DFT results

compound, case, method, remark, result
"H-saturated Si(111) (one H per top Si) after 5.2 nm⁻² of exchange, F replacing H", "one impact of a neutral 25 eV Ar atom, incident along the normal, on a line that passes 1.28 Å from F 1.6 Å above the top and 1.25 Å from Si 0.1 Å below the top, slab at 0 K, depths below the host's highest atom, negative above it", r2SCAN molecular dynamics, "one trajectory, not a mean", kinetic energy of the projectile at t = 32.6 fs 16.07 eV; kinetic energy of the projectile at t = 39.9 fs 13.54 eV; kinetic energy of the projectile at t = 87.9 fs 3.58 eV; kinetic energy of the projectile at t = 227.4 fs 0.91 eV; kinetic energy of the projectile at t = 336.9 fs 0.18 eV; kinetic energy of the projectile at t = 498.9 fs 0.49 eV
pristine (1̄11) facet of m-HfO₂, "one impact of a neutral 25 eV Br atom, incident along the normal, aimed at a point 0.1 Å from the highest Hf atom, on a line that passes 1.69 Å from O at the top and 0.10 Å from Hf 0.9 Å below the top, slab at 0 K, depths below the host's highest atom, negative above it", r2SCAN molecular dynamics, "the total energy wasn't well conserved; one trajectory, not a mean", kinetic energy of the projectile at t = 53.3 fs 3.63 eV; kinetic energy of the projectile at t = 72.8 fs 4.32 eV; kinetic energy of the projectile at t = 92.2 fs 4.18 eV; kinetic energy of the projectile at t = 113.1 fs 3.96 eV; kinetic energy of the projectile at t = 134.4 fs 3.79 eV
rearranged amorphous Si₃N₄ with NH₂ and NH groups, "one impact of a neutral 50 eV Ar atom, incident along the normal, on a line that passes 1.32 Å from N 3.1 Å below the top and 1.86 Å from N 2.8 Å below the top, slab at 0 K, depths below the host's highest atom, negative above it", r2SCAN molecular dynamics, "one trajectory, not a mean; a learned potential made the glass", kinetic energy of the projectile at t = 0.8 fs 50.03 eV; kinetic energy of the projectile at t = 5 fs 50.02 eV; kinetic energy of the projectile at t = 9.2 fs 49.88 eV; kinetic energy of the projectile at t = 13.4 fs 48.92 eV; kinetic energy of the projectile at t = 17.6 fs 44.63 eV; kinetic energy of the projectile at t = 22.9 fs 28.60 eV